Simulation summary

formula & space group & case & method & remark & result \\
\hline
ordered Mg0.5Zn0.5O & Pmc21 & Sb substitutional on Mg, ordered phase of the alloy & DD-RSH-CAM & this charge state isn't settled & distance between Sb and its nearest neighbor O in the +3 charge state 1.86 Å; displacement of Sb from the lattice site in charge state +3 0.05 Å; distance between Sb and its nearest neighbor O in the +1 charge state 1.96 Å; displacement of Sb from the lattice site in charge state +1 0.09 Å \\
the reaction CH3CH2OH* → CH3CH2O* + H* on Mo(110) precovered with 2.3 (Cp) per nm² & - & 1.75 nm² cell & rev-vdW-DF2 & this method missed its lab check on clean surfaces' barriers; any barrier to entering the layer is left out & transition-state level on the energy profile, with the gas-phase reactant as zero -0.48 eV \\
rutile (titanium dioxide) & - & Ga substitutional on Ti, M_tot = 1 μ_B at q = 0, M_tot = 0 μ_B at q = -1 & DD-r2SCAN & depends on the cell's size; the host also self-traps holes; from an extrapolated curve; such barriers missed their lab check, and real ones can be far lower & classical barrier to hole trapping by the defect in charge state -1, from configuration-coordinate curves 0.15 eV; Marcus-theory energy barrier to hole capture, initial charge -1 0.16 eV \\
titanium aluminide & P4/mmm & unsupported Ø 1.01 nm nanowire with [100] axial orientation, made, indices of the four-atom cell, 20 atoms per repeat, Al10Ti10 & r²SCAN & not checked against measurements; magnetic here, unlike the bulk, perhaps spuriously & energy ΔE above the bulk crystalline phase (T = 0 K) 0.873 eV atom⁻¹; excess energy per unit nominal surface area at 0 K 2.21 J/m² \\
2H-MoS2 & P63/mmc & F on S's site, net spin 0 μB at charge +1 and 1 μB at charge 0 & HSE & - & transition level ε(1+/0) measured from the VBM 0.52 eV; transition level ε(1+/0) measured down from the CBM 0.82 eV \\
low-density a-InGaZnO4 (ρ = 5.24 g/cm³) & - & O atom (neighbours In at 2.05 Å (which has 4 O), In at 2.08 Å (5 O), In at 2.13 Å (6 O)), defect-free, melt-quenched sample 8, broadened by 1 eV, energy scale aligned to the experimental peak of ZnO & LAK with a full core hole on r2SCAN geometries & such values missed their lab check; a learned potential made the glass & leading-edge position of the O K-edge XAS at σ_abs = 0.25 Mb 531.39 eV; O K-edge XAS centroid (528–548 eV) 537.98 eV; position of the 1st of 2 absorption peaks at the O K edge 533.2 eV; O K-edge absorption peak energy (2nd of 2 peaks) 537.4 eV \\
monoclinic hafnium oxide & - & S–vacancy complex (S_O–V_Hf), charge -1, spin 1/2, on the O site with 3 Hf at a mean 2.08 Å, about C1 symmetry, nucleus: S with 1 O at 1.61 Å and 2 Hf at 2.77 to 3.30 Å, part of the defect and with the most spin & DD-PBE0 on HSE06 geometries & this charge is never the stable one & C_Q(³³S) 46.7 MHz; Voronoi spin population of the atom 0.620 electrons \\
amorphous InGaO_x (In/Ga = 1/5) & - & In atom (neighbours O at 2.01, 2.05, 2.12, 2.14 and 2.35 Å; nearest metal Ga at 2.99 Å; 5.05 Å from the defect) at an O vacancy with one H 3.1 Å away (charge 0; as a hydroxyl; the missing O was bonded to 1 In and 2 Ga; the metals nearest to the vacant site are Ga at 1.5 Å, Ga at 1.5 Å, Ga at 3.0 Å, In at 3.0 Å and In at 3.4 Å) & LAK on r2SCAN geometries & a learned potential made the glass; this form is never the stable one in HSE06 & s contribution to the local spin moment in the PAW sphere 0.008 electrons; p-orbital spin population in the atom's PAW sphere -0.001 electrons; local d spin magnetization in the PAW sphere 0.002 electrons \\
H interstitial at the SiO2/Si0.75Ge0.25(110) interface (Si0.75Ge0.25 strained to Si) & - & 1.3 Å deep in the amorphous SiO2 measured from interface #1, number of bonds: 1 to O for charge +1 e, 1 to Si for charge -1 e & HSE & one site in one model; a metastable level; its rebonding leaves an atom further out short of a bond; this method missed its lab check & (+1/0) charge transition level above the VBM of Si0.75Ge0.25 0.67 eV; distance below the Si0.75Ge0.25 CBM of the Fermi level at which charge states +1 and 0 have equal formation energy 0.23 eV; defect level (+1/0) above E_V of a-SiO2 4.48 eV; (+1/0) charge transition level below the CBM of amorphous SiO2 2.99 eV; (0/-1) charge transition level above the VBM of Si0.75Ge0.25 0.26 eV; distance below the Si0.75Ge0.25 CBM of the Fermi level at which charge states 0 and -1 have equal formation energy 0.63 eV \\
HfNF2* → HfNF* + F* on Hf/N-terminated HfN(100) & - & - & harmonic transition-state theory on r2SCAN+rVV10//rev-vdW-DF2 & the same calculation in rev-vdW-DF2 missed its lab check on barriers & log10(k_1/s⁻¹), forward step, T = 200 °C 1.0; log10(k_1/s⁻¹), forward step, T = 300 °C 3.1; log10(k_1/s⁻¹), forward step, T = 400 °C 4.6; log10 of the reverse rate coefficient in s⁻¹ per surface site at 300 °C, for unit coverages of the reacting species 4.6 \\
gas-phase protolysis WH2Cp2 + (CH3)3CNH2 → WH((CH3)3CNH)Cp2 + H2 & - & - & ωB97X-D3(BJ) & - & ΔS‡(298 K, 1 bar) relative to separated reactants on the singlet surface -180.5 J/(mol K); ZPE(TS) − ΣZPE(isolated reactants) for the singlet path -3.8 kJ mol⁻¹ \\
a shorted capacitor of wurtzite Al0.67Sc0.33N (0001) between Mo(110) electrodes & - & 8 cation planes thick, ordered alloy with zigzag chains of the rarer cation, bcc Mo strained to fit the film, single domain, with Ga in place of all the outermost cations at its top interface, polarized toward the top interface & r2SCAN+rVV10 & the same calculation in HSE06 missed its lab check & E_C − E_F at the interface that the polarisation points away from 0.94 eV; n-type SBH (polarization into the interface) 2.05 eV; hole barrier height for polarization directed away from the interface 2.39 eV; Φ_p (P pointing toward the interface) 1.28 eV \\